formula & space group & functional & remark & energy of mixing from Mn2RuAl3 and Mn2RuGa3 in the P4/mmm structure [meV/atom] \\
\hline
Mn4Ru2Al3Ga3 & I4/mmm & DFT (PBEsol) & doubtful: the cell and its end members may not have kept one structure & 3.144 \\